Within transition-state theory on r2SCAN+rVV10, the reaction Hf-O + NH3 → Hf-NH2 + H-O of one molecule with one Hf-O bond in amorphous HfO2 (at one 3.55 Å bond picked for a low transition state, with the attacked Hf bonded to 6 O, and the leaving O to 3 Hf at angles of 85°, 95° and 126° to the bond) (remark: not checked against measurements; a learned potential made the glass; other bonds change too; the search is unsure in glasses with a metal; the attacked bond doesn't fully break; counted from a lower form of the glass; no tunnelling or back reaction) is found to have a log10 of the reaction rate per bond in s⁻¹ at 400 °C, in equilibrium with the gas at 1 bar of 0.1 and a log10 of the reaction rate per bond in s⁻¹ at 900 °C, in equilibrium with the gas at 1 bar of 2.1.
Within PBE0-D3(BJ), the gas-phase reaction ReO3(NEt2) → ReO3 + NEt2 is found to have a Re-N bond distance to the departing ligand in the reactant complex of 1.889 angstrom, a summed Wiberg-Mayer bond order to the departing ligand of 0.94, a relaxed force constant of the breaking bond of 470 N/m, a sum of Bader atomic charges over the leaving ligand in the reactant of -0.26 e and a D$_{e}$ (frozen fragment geometries) of 393 kJ mol⁻¹.
Within r2SCAN + T-matrix and Boltzmann transport, N on O's site in α-Al2O3 [R-3c] (charge -1, no free-carrier scattering, 1e20 defects/cm³, averaged over directions) (remark: this method missed its lab check on dopants that give free carriers; the defect's scattering is probably a little low) is found to have a κ$_{lat}$(200 K) of 73.2 W/m·K, a κ$_{lat}$(400 K) of 26.3 W/m·K and a κ$_{lat}$(600 K) of 16.7 W/m·K.
One triplet O2 molecule in fluorinated silica glass (SiOF) at 7 at.% F (simulated as Si$_{36}$F$_{8}$O$_{68}$) (most favorable site in one cell, center to nearest glass atom 3.15 Å before insertion, shortest contact after insertion 3.05 Å for O–O) was studied in rev-vdW-DF2 on r2SCAN+rVV10 geometries (remark: not checked against measurements; the glass is a bond-switching model; the search can miss sites where the gas takes an electron or reacts), where its solution energy E$_{sol}$ (gas-phase reference, negative = bound) equals -0.24 eV.
Within r2SCAN, an O atom (bonded to 2 In and 1 Zn; 3.00 Å from the defect) at interstitial H (charge -1; as H on metal; nearest metals Zn at 1.7 Å, In at 2.0 Å, Zn at 2.4 Å, Ga at 3.2 Å and In at 3.2 Å) in amorphous InGaZnO_x (In/Ga/Zn molar ratio 4/2/3) (remark: not checked against measurements; a learned potential made the glass; usually not the lowest form at this charge; without the cell's charged background, about 0.2 eV higher per unit of positive charge; with the core hole its sign may differ) is found to have an O 1s XPS binding energy shift (initial-state approximation) referenced to the mean of all O sites in the defect-free film of -0.63 eV and an initial-state contribution to the O 1s binding energy shift, referenced to the same atom with no defect present of -0.31 eV.
Within HSE06, a $\mathrm{C_{i}}$ center in ordered Hf$_{0.5}$Zr$_{0.5}$O$_{2}$ [P2$_{1}$] (ordered alloy) (remark: a lower state may be missing; a charge may not be stable; the host's gap may be too narrow; this method missed its lab check) is found to have a (2+/+) charge transition level above the VBM of 3.36 eV, a (2+/+) charge transition level below the CBM of 2.39 eV, a (+/0) charge transition level above the VBM of 3.43 eV, a (+/0) charge transition level below the CBM of 2.32 eV, a (0/-) charge transition level above the VBM of 3.55 eV and a (0/-) charge transition level below the CBM of 2.20 eV.
The band of the bend of H bonded to two Si (one mode per cell) at the reacting site after the step SiH2CH3* → SiH* + CH4(g) (at two bonded surface atoms (Si-SiH2CH3 and Si-H)) on otherwise H-covered Si(110) (1.3 nm² cell) was studied in r2SCAN+rVV10 (remark: the product may have lower forms), where its harmonic wavenumber equals 684 1/cm and its harmonic frequency with H replaced by D equals 495 1/cm.
The reaction toluidine → C7H8N* + H* (by C-H scission; toluidine = p-toluidine) on bare Cu(111) (0.88 nm² cell) was studied in optB88-vdW//r2SCAN+rVV10 (remark: not checked against measurements), where its ΔE$_{rxn}$ (separated reactants → adsorbed products) equals -0.07 eV.
Within HSE06, an O vacancy with added H near the interface of amorphous HfO2 on amorphous In2O3 (5.4 Å into the amorphous HfO2 from interface 1) (remark: one site in one model; a nearby site is lower; a lower state of another sort isn't counted; a lower structure may be missing; the passivant doesn't stay bonded at the defect; includes a wider rearrangement of the stack; not checked against measurements) is found to have a reaction energy for defect passivation using H$_{2}$ molecules as source or sink of atoms, Fermi level at the middle of the amorphous In$_{2}$O$_{3}$ band gap (exothermic negative) of -3.57 eV.
the reaction Mo(CH3)* → Mo* + CH3* on Mo(321) was studied in RPBE//rev-vdW-DF2 (remark: no saddle, as the path falls straight to the products), where its peak energy of the proposed reaction pathway with respect to the adsorbed reactant equals 0.04 eV.
Within HSE06, self-trapped holes (a peroxide at charge +2) in amorphous In-Ga-Zn oxide (In:Ga:Zn = 2:1:1) (on atoms within a few Å of an O site at the top of the valence band, originally bonded to Zn at 1.90 Å, Ga at 1.97 Å, In at 2.05 Å) (remark: a learned potential made the glass; not checked against measurements, and a related check on crystals missed; a single hole may be bound too weakly; one site in one model) is found to have a (2+/+) charge transition level below the CBM of 1.23 eV, a (+/0) charge transition level below the CBM of 1.77 eV, a (2+/+) charge transition level above the VBM of 1.16 eV and a (+/0) charge transition level above the VBM of 0.62 eV.
The initial uptake of tricarbonyl(trimethylenemethane)ruthenium after the inhibitor 3-hexyne (100 Pa; a full layer wherever it stays) on adsorbate-free Ru(0001) against model SiOCH (methylated a-SiO$_{2}$, 2.8 Si-bound CH$_{3}$ and 1.4 OH per square nanometre) (precursor gas at 10 Pa) was studied in transition-state theory on optB88-vdW//r2SCAN+rVV10 (no better than guessing on published processes) (remark: r2SCAN+rVV10 missed its lab check on sticking probabilities; first steps on ideal surfaces, not a film's selectivity; one patch of a glass that a learned potential made; the slab may have a lower form; this approach missed its lab check on selectivity; uptake on Ru(0001) is rough; uptake on SiOCH may be too low), where its log10 of the uptake rate ratio of Ru(0001) to SiOCH at 150 °C equals -13.7.
Within rev-vdW-DF2, the elementary step CH$_{3}$CCH$_{2}$* + * → CH$_{3}$CCH* + H* on θ-CuAl$_{2}$(001) with Al termination (remark: not checked against measurements) is found to have a reaction energy relative to isolated adsorbed species, without coadsorbate interactions of 0.56 eV.
Within rev-vdW-DF2, MoCl4 [P-31m] (remark: not checked against measurements; has imaginary modes; open d shells are described poorly without a U) is found to have an E$_{f}$ of -1.00 eV per atom. As measured, MoCl4 (phase not stated) has a formation enthalpy of -477 kJ/mol, or -0.989 eV/atom (298 K).
the gas-phase reaction Ta(SiMe3)F4 → TaF4 + SiMe3 was studied in a collision-limit estimate on CCSD(T)//PBE0-D3(BJ) (remark: not checked against measurements), where its upper-limit estimate of log10(k$_{∞}$ / s⁻¹) at T = 200 °C equals -8.4, its upper-limit estimate of log10(k$_{∞}$ / s⁻¹) at T = 300 °C equals -3.7 and its upper-limit estimate of log10(k$_{∞}$ / s⁻¹) at T = 400 °C equals -0.3.
gaseous Zn(vinyl)2 (name: divinylzinc) was studied in binary-encounter-Bethe (BEB) theory on Hartree-Fock orbitals with an ωB97M-V threshold (remark: not checked against measurements), where its total electron ionization (EI) cross-section maximum equals 12.6 Å² and its electron energy at which the ionization cross section peaks equals 74 eV.